Relaxed structures from a DFT study of interstitial O near the interface of Al2SiO5 on GaN(0001)

They can include metastable forms and reference structures, such as a clean host or a free molecule. Learned potentials proposed many of the starting structures, and made any amorphous part.

A periodic cell (Al30Ga75H4N75O77Si15), relaxed in r2SCAN:
276
Lattice="11.4785 0 0 -0.4415 11.47 0 0.5053 -0.5656 23.5528" pbc="T T T"
N 3.597 0.925 0.046
N 1.009 10.139 0.041
N 0.475 1.663 0.065
N 2.694 3.965 0.083
N 8.074 5.559 0.117
N 10.289 7.848 0.075
N 7.251 8.622 0.09
N 9.391 10.873 0.101
Ga 8.463 0.716 0.539
Ga 5.389 1.486 0.538
Ga 3.645 7.538 0.531
Ga 7.578 3.736 0.583
Ga 4.503 4.517 0.591
Ga 1.419 5.301 0.616
Ga 9.884 6.005 0.616
Ga 6.7 6.837 0.647
Ga 5.848 9.838 0.586
Ga 2.83 10.551 0.593
Ga 2.251 2.196 0.689
Ga 10.696 3.008 0.654
Ga 0.597 8.332 0.65
Ga 8.955 9.083 0.749
Ga -0.318 11.378 0.723
N 8.477 0.682 2.513
N 5.4 1.444 2.51
N 7.601 3.739 2.543
N 3.62 7.56 2.535
N 2.296 2.191 2.618
N 10.696 2.978 2.602
N 4.511 4.498 2.563
N 1.43 5.296 2.578
N 9.832 6.038 2.579
N 6.726 6.811 2.603
N 0.568 8.332 2.589
N 5.849 9.879 2.552
N 2.762 10.616 2.56
N -0.338 11.376 2.642
N 8.956 9.098 2.663
Ga 6.719 0.182 3.189
Ga 3.644 0.921 3.202
Ga 8.918 2.466 3.185
Ga 5.833 3.23 3.175
Ga 2.75 3.998 3.192
Ga 11.149 4.767 3.214
Ga 8.052 5.528 3.189
Ga 4.946 6.289 3.175
Ga 1.889 7.06 3.229
Ga 10.284 7.812 3.237
Ga 7.161 8.595 3.216
Ga 4.081 9.337 3.181
Ga 1.011 10.111 3.237
Ga 9.361 10.895 3.24
Ga 0.533 1.699 3.251
N 6.724 0.178 5.149
N 8.927 2.46 5.141
N 5.835 3.23 5.133
N 8.051 5.524 5.148
N 4.947 6.29 5.137
N 4.073 9.349 5.148
N 3.632 0.927 5.162
N 0.539 1.69 5.199
N 2.742 3.987 5.155
N 11.145 4.756 5.163
N 1.871 7.061 5.179
N 10.273 7.826 5.186
N 7.16 8.593 5.17
N 0.991 10.117 5.188
N 9.37 10.887 5.184
Ga 11.578 -0.095 5.832
Ga 8.488 0.687 5.798
Ga 5.394 1.453 5.777
Ga 2.311 2.206 5.804
Ga 10.689 2.974 5.786
Ga 7.602 3.736 5.766
Ga 4.51 4.51 5.767
Ga 1.431 5.271 5.789
Ga 9.82 6.034 5.779
Ga 6.711 6.797 5.766
Ga 3.643 7.567 5.794
Ga 0.559 8.339 5.827
Ga 8.929 9.095 5.799
Ga 5.829 9.861 5.794
Ga 2.758 10.614 5.819
N 8.5 0.683 7.748
N 5.384 1.458 7.724
N 10.693 2.97 7.738
N 7.604 3.73 7.72
N 4.5 4.51 7.721
N 1.428 5.274 7.738
N 9.828 6.036 7.724
N 6.705 6.793 7.718
N 3.641 7.565 7.742
N 11.565 -0.104 7.801
N 2.301 2.196 7.774
N 0.567 8.355 7.784
N 8.93 9.086 7.756
N 5.821 9.862 7.751
N 2.747 10.611 7.787
Ga 6.719 0.19 8.336
Ga 5.825 3.246 8.345
Ga 11.145 4.753 8.35
Ga 8.049 5.53 8.309
Ga 3.642 0.92 8.396
Ga 0.518 1.691 8.385
Ga 8.934 2.469 8.376
Ga 2.744 4 8.368
Ga 4.943 6.283 8.384
Ga 1.887 7.055 8.384
Ga 10.274 7.819 8.366
Ga 7.153 8.573 8.36
Ga 4.064 9.325 8.432
Ga 9.345 10.859 8.426
Ga 0.991 10.133 8.47
N 8.066 5.542 10.239
N 6.717 0.216 10.258
N 8.942 2.483 10.342
N 5.817 3.264 10.29
N 2.724 3.997 10.334
N 11.151 4.742 10.301
N 4.934 6.266 10.341
N 1.891 7.048 10.32
N 10.309 7.805 10.309
N 7.137 8.56 10.301
N 3.645 0.918 10.366
N 0.495 1.682 10.354
N 4.057 9.299 10.396
N 9.3 10.842 10.41
N 0.98 10.166 10.49
Ga 5.419 1.463 10.906
Ga 2.282 2.196 10.852
Ga 7.592 3.789 10.861
Ga 1.415 5.289 10.931
Ga 9.824 6.031 10.854
Ga 6.711 6.772 10.889
Ga 0.584 8.319 10.944
Ga 5.842 9.877 10.886
Ga 11.479 -0.078 11.035
Ga 8.435 0.707 10.968
Ga 10.694 2.994 10.975
Ga 4.491 4.51 10.98
Ga 8.903 9.003 11.009
Ga 3.634 7.512 11.106
Ga 2.812 10.606 11.113
H 8.991 8.596 12.48
O 5.977 10.349 12.596
O 2.249 2.033 12.724
O 7.566 3.827 12.714
O 9.77 5.655 12.701
O 6.818 6.399 12.678
O 8.345 1.084 12.841
O 5.487 1.805 12.77
O 4.139 4.18 12.817
O 1.121 5.467 12.818
O 0.996 8.211 12.763
O 11.078 0.348 12.884
O 11.109 3.132 12.893
O 3.545 7.06 12.889
O 3.276 10.615 12.901
Al 7.123 2.263 13.445
Al 0.618 1.735 13.496
Al 3.892 2.24 13.48
Al 11.111 4.812 13.49
Al 8.174 5.434 13.508
Al 2.08 6.677 13.725
Al 9.508 0.169 13.873
O 8.133 10.085 13.976
Si 6.449 10.077 14.072
Si 0.554 8.844 14.195
Al 6.33 7.051 14.28
Si 4.235 4.779 14.356
O 10.488 8.931 14.434
Si 2.873 10.839 14.425
O 1.36 10.206 14.498
O 8.112 7.044 14.607
O 5.92 8.659 14.609
O 3.546 0.968 14.73
O 5.463 5.649 14.823
Al 8.834 8.636 14.823
O 8.711 4.509 14.908
O 4.176 3.233 14.964
O 2.808 5.388 14.978
O 0.865 1.571 15.139
O 7.119 2.442 15.124
O 1.116 7.527 15.064
O 6.494 -0.293 15.151
O 11.156 5.229 15.268
O 9.704 0.766 15.448
O 3.566 10.295 15.853
Si 9.727 4.753 16.064
Al 3.807 2.047 16.327
Al 11.533 6.77 16.43
O 8.614 9.235 16.395
Si 6.682 2.44 16.625
Al 1.09 0.982 16.692
Al 2.354 4.786 16.687
Al 5.228 10.987 16.663
O 5.398 1.402 16.816
Al 9.454 1.259 17.026
O 1.3 3.434 16.954
O 9.938 3.39 16.957
O 9.706 6.118 16.995
O 0.762 10.68 16.977
O 3.768 3.739 17.176
O 2.759 0.997 17.288
O 6.408 3.844 17.314
O 11.145 8.198 17.339
O 1.461 6.16 17.356
Al 2.655 10.635 17.424
O 7.792 1.635 17.581
O 3.995 6.744 17.746
O 6.755 6.847 17.737
O 6.533 10.1 17.747
Si 8.145 9.673 17.819
Al 11.434 3.223 17.923
O 11.212 1.379 17.965
Si 0.395 9.435 17.977
O 9.35 -0.305 18.223
O 2.016 9.018 18.165
O 4.224 10.758 18.224
Al 8.441 6.758 18.268
Al 2.456 7.26 18.413
Si 5.383 6.952 18.571
O 3.742 3.686 18.659
Al 5.498 4.048 18.788
O 8.491 8.467 18.837
O 11.209 10.133 19.245
Al 10.713 0.08 19.306
O 8.761 5.351 19.347
Al 5.474 10.101 19.269
Al 7.544 1.692 19.429
O 11.224 4.134 19.373
O 5.097 8.343 19.417
O 9.113 2.573 19.577
O 5.509 5.635 19.603
O 6.256 2.792 19.747
Si 9.642 4.136 19.836
O 7.106 0.032 19.927
O 2.067 6.935 20.032
O 10.663 0.875 20.934
O 5.336 10.101 21.156
O 1.75 -0.379 21.296
O 1.391 2.565 21.303
O 2.306 4.732 21.326
O 9.38 7.356 21.317
O 7.634 1.813 21.433
O 10.007 3.825 21.438
O 11.683 6.008 21.45
O 6.387 7.503 21.425
O 2.941 9.02 21.358
O 8.041 9.904 21.38
O 4.61 2.612 21.455
Al 0.428 4.239 21.541
Al 5.724 5.868 21.532
Si 2.47 6.356 21.476
O 4.091 6.669 21.495
Al 4.649 8.445 21.499
O 0.251 8.638 21.466
Si 6.757 10.862 21.524
Al 9.409 2.106 21.595
Si 6.247 2.892 21.578
O 6.734 4.435 21.557
Al 0.833 0.982 21.764
Al 3.034 3.205 21.777
Al 7.94 8.185 21.75
Si 1.538 9.583 21.815
Si 10.868 7.321 21.867
H 4.071 0.365 22.578
H 9.89 10.233 22.634
H 8.538 4.99 22.651
N 7.185 -0.346 23.315
N 2.323 6.528 23.355
N 9.466 1.921 23.48
N 6.318 2.681 23.461
N 11.695 4.17 23.514
N 5.486 5.713 23.546
N 4.639 8.737 23.499

A periodic cell (Al30Ga75H4N75O77Si15, charge -1, net moment 1 μB), relaxed in r2SCAN:
276
Lattice="11.4785 0 0 -0.4415 11.47 0 0.5053 -0.5656 23.5528" pbc="T T T"
N 0.495 1.704 0.042
N 1.045 10.179 0.034
N 3.62 0.968 0.054
N 2.718 4.009 0.074
N 8.106 5.602 0.079
N 10.32 7.882 0.051
N 7.284 8.699 0.077
N 9.423 10.921 0.096
Ga 8.477 0.758 0.534
Ga 7.596 3.776 0.539
Ga 3.687 7.584 0.501
Ga 5.416 1.524 0.552
Ga 10.704 3.038 0.628
Ga 4.537 4.551 0.568
Ga 1.451 5.344 0.613
Ga 9.905 6.053 0.603
Ga 6.732 6.901 0.598
Ga 0.622 8.374 0.628
Ga 5.884 9.916 0.577
Ga 2.864 10.592 0.587
Ga 2.27 2.236 0.674
Ga 8.99 9.126 0.729
Ga -0.286 11.419 0.705
N 8.5 0.717 2.515
N 5.413 1.479 2.526
N 7.619 3.77 2.515
N 3.64 7.591 2.522
N 0.125 -0.063 2.631
N 2.312 2.223 2.61
N 10.71 3.007 2.586
N 4.532 4.525 2.55
N 1.45 5.326 2.575
N 9.849 6.069 2.57
N 6.749 6.845 2.573
N 0.589 8.359 2.576
N 5.869 9.911 2.559
N 2.783 10.647 2.561
N 8.982 9.129 2.652
Ga 6.737 0.214 3.186
Ga 3.657 0.953 3.202
Ga 0.55 1.729 3.241
Ga 8.932 2.5 3.176
Ga 5.854 3.264 3.17
Ga 2.772 4.026 3.185
Ga 11.166 4.794 3.201
Ga 8.066 5.557 3.17
Ga 4.97 6.319 3.151
Ga 1.911 7.091 3.22
Ga 10.305 7.841 3.226
Ga 7.183 8.624 3.199
Ga 4.103 9.364 3.173
Ga 1.03 10.139 3.226
Ga 9.382 10.925 3.229
N 8.937 2.482 5.138
N 5.847 3.251 5.132
N 8.062 5.539 5.137
N 4.96 6.306 5.123
N 4.083 9.364 5.147
N 6.734 0.2 5.151
N 3.64 0.947 5.165
N 0.552 1.71 5.195
N 2.756 4.005 5.152
N 11.159 4.774 5.157
N 1.884 7.076 5.175
N 10.287 7.842 5.179
N 7.175 8.608 5.162
N 1.002 10.134 5.182
N 9.383 10.905 5.18
Ga 11.59 -0.077 5.829
Ga 8.499 0.705 5.793
Ga 5.402 1.473 5.779
Ga 2.323 2.227 5.812
Ga 10.701 2.992 5.782
Ga 7.61 3.754 5.768
Ga 4.521 4.528 5.769
Ga 1.446 5.285 5.791
Ga 9.831 6.05 5.77
Ga 6.72 6.812 5.759
Ga 3.657 7.578 5.79
Ga 0.572 8.354 5.822
Ga 8.942 9.11 5.792
Ga 5.842 9.878 5.784
Ga 2.767 10.631 5.816
N 8.503 0.688 7.745
N 5.381 1.467 7.73
N 10.701 2.976 7.736
N 7.601 3.734 7.726
N 4.502 4.513 7.727
N 1.44 5.275 7.745
N 9.833 6.04 7.718
N 6.703 6.793 7.715
N 3.647 7.56 7.741
N 5.828 9.869 7.741
N 11.571 -0.096 7.8
N 2.309 2.208 7.786
N 0.573 8.359 7.779
N 8.936 9.089 7.751
N 2.748 10.617 7.785
Ga 6.717 0.2 8.334
Ga 8.052 5.535 8.308
Ga 7.154 8.574 8.35
Ga 3.641 0.923 8.413
Ga 0.528 1.697 8.395
Ga 8.939 2.474 8.37
Ga 5.818 3.251 8.369
Ga 2.757 4.006 8.405
Ga 11.152 4.759 8.351
Ga 4.944 6.277 8.405
Ga 1.89 7.059 8.391
Ga 10.283 7.822 8.367
Ga 4.068 9.326 8.417
Ga 9.35 10.862 8.422
Ga 0.993 10.134 8.474
N 8.066 5.537 10.237
N 6.702 0.22 10.255
N 8.944 2.476 10.331
N 5.799 3.255 10.32
N 11.154 4.739 10.3
N 1.885 7.045 10.325
N 10.313 7.8 10.31
N 7.129 8.548 10.288
N 3.629 0.901 10.385
N 0.5 1.678 10.36
N 2.736 3.994 10.383
N 4.926 6.24 10.367
N 4.057 9.287 10.369
N 9.297 10.834 10.407
N 0.973 10.153 10.492
Ga 7.589 3.777 10.848
Ga 5.392 1.451 10.945
Ga 2.284 2.191 10.908
Ga 9.824 6.026 10.857
Ga 6.704 6.76 10.897
Ga 5.835 9.87 10.864
Ga 11.478 -0.083 11.037
Ga 8.428 0.701 10.953
Ga 10.693 2.99 10.972
Ga 1.415 5.289 10.953
Ga 0.584 8.31 10.972
Ga 8.894 8.99 10.999
Ga 4.491 4.492 11.094
Ga 3.632 7.512 11.112
Ga 2.81 10.578 11.118
H 8.937 8.536 12.456
O 5.957 10.34 12.572
O 7.555 3.787 12.691
O 9.762 5.643 12.697
O 6.783 6.336 12.677
O 8.326 1.054 12.824
O 5.429 1.773 12.804
O 2.224 2.048 12.769
O 1.108 5.462 12.832
O 0.998 8.193 12.798
O 11.072 0.332 12.883
O 11.09 3.122 12.879
O 3.527 7.045 12.877
O 3.249 10.381 12.89
O 4.149 4.092 12.972
Al 7.083 2.224 13.414
Al 0.595 1.735 13.51
Al 11.098 4.793 13.496
Al 8.161 5.384 13.499
Al 3.852 2.207 13.656
Al 2.07 6.679 13.745
Al 9.485 0.122 13.848
O 8.115 10.036 13.945
Si 6.434 10.038 14.041
Si 0.509 8.82 14.227
Al 6.301 6.984 14.286
O 10.432 8.899 14.353
Si 2.882 10.742 14.401
Si 4.211 4.704 14.515
O 1.337 10.174 14.548
O 8.091 6.973 14.598
O 5.924 8.61 14.56
O 3.468 0.836 14.67
O 8.763 4.408 14.839
Al 8.798 8.581 14.799
O 5.471 5.583 14.876
O 2.807 5.458 14.997
O 6.502 -0.323 15.113
O 7.005 2.433 15.073
O 1.026 7.503 15.111
O 0.74 1.62 15.178
O 3.99 3.206 15.236
O 11.194 5.141 15.288
O 9.681 0.694 15.425
O 3.607 10.161 15.815
Si 9.741 4.651 16.027
O 8.623 9.137 16.387
Al 0.841 0.535 16.464
Al 11.474 6.692 16.491
Si 6.531 2.371 16.562
Al 5.224 10.963 16.617
Al 2.469 4.892 16.727
O 0.007 10.359 16.707
O 5.258 1.32 16.753
O 10.059 3.256 16.835
Al 3.501 2.112 16.871
O 9.648 6.011 16.939
Al 9.431 1.27 16.98
O 1.737 3.305 16.966
O 2.482 0.593 17.19
O 6.345 3.758 17.286
O 1.442 6.152 17.377
Al 2.768 10.447 17.402
O 7.735 1.608 17.473
O 3.926 4.773 17.603
O 11.04 7.941 17.624
Al 11.661 3.069 17.702
O 6.526 10.06 17.676
O 6.745 6.82 17.815
O 4.004 7.224 17.759
Si 8.133 9.654 17.785
O 11.23 1.292 17.87
Si 0.169 9.361 17.942
O 1.845 9.061 18.028
O 9.331 -0.32 18.179
O 4.25 10.708 18.223
Al 8.453 6.739 18.28
Al 2.39 7.321 18.398
O 3.897 2.795 18.469
Al 5.228 4.01 18.628
Si 5.364 7.012 18.623
O 8.468 8.473 18.839
O 11.265 4.009 19.104
Al 10.706 0.076 19.249
Al 7.473 1.724 19.281
O 8.866 5.333 19.335
Al 5.543 10.144 19.27
O 11.219 10.139 19.269
O 9.059 2.534 19.564
O 5.371 5.62 19.601
O 5.231 8.402 19.554
Si 9.749 4.071 19.701
O 7.094 0.065 19.771
O 6.271 2.869 19.755
O 2.099 6.991 20.046
O 10.699 0.883 20.881
O 5.386 10.26 21.193
O 1.782 -0.342 21.295
O 1.409 2.62 21.311
O 10.133 3.755 21.31
O 2.341 4.794 21.322
O 9.408 7.524 21.299
O 3.009 9.093 21.347
O 7.6 1.593 21.445
O 11.583 5.991 21.377
O 8.052 10.089 21.37
Si 7.233 -0.35 21.492
Al 9.419 2.073 21.508
O 4.601 2.609 21.455
Si 6.222 2.914 21.517
Al 5.772 5.895 21.48
Si 2.563 6.416 21.469
O 4.156 6.754 21.52
O 6.47 7.52 21.453
Al 4.739 8.545 21.486
O 0.342 8.632 21.461
Al 0.453 4.272 21.594
O 6.768 4.441 21.566
Al 0.852 1.018 21.729
Al 7.964 8.346 21.72
Al 3.048 3.248 21.765
Si 10.887 7.354 21.83
Si 1.592 9.622 21.802
H 4.109 0.404 22.584
H 8.573 5.036 22.611
H 9.91 10.293 22.628
N 2.349 6.569 23.337
N 7.209 -0.296 23.366
N 9.482 1.96 23.425
N 6.34 2.706 23.429
N 11.719 4.213 23.526
N 5.517 5.745 23.532
N 4.68 8.787 23.499

A periodic cell (Al30Ga75H4N75O77Si15, charge -1, net moment 1 μB), relaxed in r2SCAN:
276
Lattice="11.4785 0 0 -0.4415 11.47 0 0.5053 -0.5656 23.5528" pbc="T T T"
N 3.582 0.916 0.015
N 11.156 4.747 0.031
N 7.235 8.608 0.032
N 0.441 1.634 0.114
N 8.067 5.553 0.079
N 10.279 7.846 0.085
N 0.993 10.124 0.051
N 9.375 10.868 0.079
N 2.726 3.984 0.315
Ga 8.453 0.729 0.486
Ga 5.375 1.492 0.496
Ga 7.572 3.727 0.531
Ga 3.632 7.533 0.53
Ga 5.842 9.828 0.549
Ga 2.224 2.16 0.643
Ga 4.556 4.534 0.588
Ga 1.393 5.327 0.63
Ga 9.851 6.017 0.646
Ga 6.697 6.836 0.618
Ga 2.817 10.546 0.587
Ga 10.67 2.996 0.664
Ga 0.585 8.327 0.668
Ga 8.925 9.082 0.721
Ga -0.339 11.351 0.743
N 8.466 0.686 2.477
N 5.391 1.443 2.479
N 7.594 3.737 2.51
N 3.613 7.56 2.536
N 5.842 9.877 2.524
N 2.288 2.186 2.595
N 10.68 2.974 2.61
N 4.518 4.5 2.569
N 1.422 5.292 2.594
N 9.814 6.042 2.596
N 6.72 6.811 2.581
N 0.559 8.328 2.601
N 8.941 9.1 2.641
N 2.754 10.615 2.554
N -0.351 11.365 2.656
Ga 6.711 0.183 3.164
Ga 3.639 0.923 3.192
Ga 0.526 1.696 3.247
Ga 8.901 2.463 3.178
Ga 5.835 3.222 3.166
Ga 2.75 3.989 3.191
Ga 11.134 4.763 3.22
Ga 8.033 5.521 3.187
Ga 4.944 6.294 3.176
Ga 1.885 7.06 3.238
Ga 10.268 7.82 3.241
Ga 7.151 8.593 3.204
Ga 4.077 9.338 3.176
Ga 1.005 10.108 3.246
Ga 9.341 10.896 3.231
N 6.716 0.18 5.129
N 8.917 2.459 5.133
N 5.831 3.225 5.126
N 8.04 5.52 5.144
N 4.942 6.289 5.135
N 4.069 9.348 5.143
N 3.628 0.928 5.154
N 0.538 1.691 5.196
N 2.741 3.982 5.151
N 11.139 4.755 5.164
N 1.866 7.059 5.181
N 10.265 7.83 5.185
N 7.153 8.592 5.157
N 0.988 10.117 5.192
N 9.359 10.89 5.175
Ga 11.571 -0.093 5.833
Ga 8.476 0.688 5.8
Ga 5.389 1.45 5.782
Ga 2.309 2.205 5.818
Ga 10.682 2.971 5.789
Ga 7.594 3.732 5.771
Ga 4.506 4.506 5.772
Ga 1.43 5.266 5.793
Ga 9.812 6.034 5.777
Ga 6.704 6.799 5.77
Ga 3.638 7.565 5.801
Ga 0.555 8.338 5.833
Ga 8.919 9.1 5.798
Ga 5.826 9.865 5.79
Ga 2.754 10.617 5.825
N 8.491 0.685 7.747
N 5.38 1.456 7.731
N 10.689 2.968 7.737
N 7.597 3.727 7.721
N 4.497 4.507 7.724
N 1.431 5.27 7.734
N 9.826 6.036 7.716
N 6.699 6.797 7.717
N 3.635 7.557 7.744
N 8.924 9.097 7.746
N 5.824 9.868 7.741
N 11.563 -0.102 7.796
N 2.304 2.199 7.788
N 0.567 8.353 7.781
N 2.746 10.611 7.788
Ga 8.045 5.53 8.306
Ga 6.716 0.192 8.359
Ga 3.641 0.915 8.423
Ga 0.518 1.691 8.4
Ga 8.929 2.468 8.388
Ga 5.817 3.246 8.365
Ga 2.743 4.007 8.401
Ga 11.15 4.753 8.353
Ga 4.939 6.278 8.402
Ga 1.879 7.046 8.402
Ga 10.268 7.827 8.357
Ga 7.151 8.58 8.364
Ga 4.07 9.32 8.426
Ga 9.344 10.868 8.434
Ga 0.987 10.132 8.48
N 8.066 5.544 10.226
N 6.716 0.22 10.283
N 8.935 2.483 10.348
N 5.81 3.266 10.307
N 11.159 4.747 10.288
N 1.876 7.036 10.331
N 10.295 7.825 10.284
N 7.143 8.569 10.3
N 3.645 0.903 10.397
N 0.498 1.686 10.358
N 2.726 4.012 10.363
N 4.934 6.259 10.355
N 4.076 9.284 10.369
N 9.306 10.859 10.408
N 0.977 10.163 10.49
Ga 9.835 6.046 10.824
Ga 5.416 1.468 10.947
Ga 2.287 2.205 10.878
Ga 7.591 3.797 10.864
Ga 6.714 6.778 10.883
Ga 5.841 9.875 10.914
Ga 8.443 0.705 11.006
Ga 10.691 3.008 10.981
Ga 4.49 4.509 11.04
Ga 1.399 5.286 11.017
Ga 0.567 8.314 10.952
Ga 8.906 9.02 11.013
Ga 11.483 -0.071 11.063
Ga 3.62 7.513 11.114
Ga 2.818 10.567 11.121
H 9.027 8.704 12.499
O 9.806 5.754 12.646
O 6.085 10.332 12.618
O 2.239 2.116 12.727
O 7.579 3.849 12.717
O 6.862 6.43 12.668
O 5.503 1.821 12.799
O 0.9 8.151 12.755
O 11.094 0.358 12.912
O 8.381 1.08 12.883
O 11.073 3.144 12.858
O 4.181 4.151 12.89
O 1.097 5.406 12.904
O 3.519 7.024 12.87
O 3.326 10.243 12.858
Al 7.145 2.271 13.442
Al 0.622 1.793 13.479
Al 8.24 5.455 13.48
Al 3.882 2.214 13.586
Al 10.996 4.791 13.597
Al 2.119 6.587 13.796
Al 9.543 0.184 13.966
Si 6.489 10.073 14.123
O 8.176 10.084 14.092
Si 0.545 8.785 14.198
Al 6.364 7.022 14.285
Si 2.899 10.708 14.335
Si 4.31 4.72 14.433
O 1.341 10.168 14.426
O 3.518 0.798 14.492
O 10.493 8.857 14.531
O 8.133 6.98 14.642
O 5.975 8.636 14.633
O 9.165 4.462 14.652
O 5.603 5.552 14.825
Al 8.842 8.59 14.919
O 0.792 1.722 15.136
O 7.198 2.465 15.115
O 4.112 3.207 15.1
O 3 5.509 15.072
O 1.167 7.513 15.087
O 6.494 -0.271 15.164
O 11.346 5.184 15.384
O 9.793 0.736 15.562
O 3.576 10.231 15.812
Si 9.871 4.686 16.072
Al 1.003 0.801 16.515
Al 0.141 6.704 16.471
O 8.612 9.128 16.504
Si 6.729 2.432 16.611
Al 5.618 -0.348 16.651
O 5.328 1.558 16.847
Al 3.599 2.479 16.823
O 9.859 3.358 16.947
O 1.935 3.503 16.9
Al 2.85 5.093 16.905
O 9.691 6.105 16.899
O 0.723 10.546 16.861
Al 9.564 1.597 17.016
O 2.693 0.939 17.106
O 6.767 3.876 17.288
Al 2.646 10.637 17.329
O 1.536 6.181 17.433
O 11.191 8.095 17.458
O 7.792 1.543 17.552
O 4.177 4.047 17.6
O 3.939 6.701 17.673
O 6.731 6.759 17.755
O 6.533 10.106 17.788
Si 8.154 9.671 17.908
O 11.421 1.384 17.964
Si 0.404 9.403 17.983
Al 8.474 6.709 18.213
O 2.05 9.062 18.181
O 4.197 10.82 18.192
O 9.373 -0.368 18.339
Al 1.1 2.977 18.36
Si 5.342 6.927 18.537
Al 2.447 7.34 18.452
Al 5.639 4.134 18.575
O 8.428 8.391 18.901
O 11.435 4.023 19.185
O 8.939 5.288 19.24
Al 5.423 10.09 19.22
O 11.299 10.168 19.245
Al 10.777 0.115 19.253
O 2.523 2.584 19.267
O 4.976 8.317 19.331
Al 7.52 1.727 19.39
O 9.174 2.506 19.475
Si 9.859 4.037 19.586
O 5.38 5.606 19.567
O 6.123 2.8 19.661
O 7.052 0.087 19.978
O 2.086 6.907 20.044
O 10.643 0.847 20.926
Al 2.898 3.046 20.858
O 5.324 10.034 21.1
O 7.626 1.988 21.342
O 10.125 3.815 21.269
O 9.395 7.269 21.327
O 2.914 9.044 21.349
O 8.019 9.851 21.349
O 1.732 -0.361 21.352
O 2.327 4.656 21.394
O 6.343 7.483 21.362
Al 9.415 2.148 21.492
O 1.25 2.57 21.492
O 4.503 2.747 21.524
Si 6.183 2.947 21.512
O 6.684 4.476 21.503
Al 5.647 5.864 21.508
O 0.326 6.02 21.519
Si 2.399 6.295 21.497
O 4.031 6.663 21.525
Al 4.596 8.424 21.494
O 0.227 8.638 21.47
Si 6.736 10.802 21.48
Al 0.426 4.21 21.674
Al 7.929 8.127 21.659
Al 0.752 0.955 21.813
Si 1.513 9.589 21.822
Si 10.88 7.303 21.879
H 4.04 0.346 22.547
H 8.556 5.005 22.609
H 9.891 10.224 22.613
N 7.17 -0.342 23.259
N 9.462 1.934 23.414
N 6.306 2.685 23.42
N 2.31 6.516 23.386
N 5.48 5.724 23.539
N 4.622 8.733 23.488
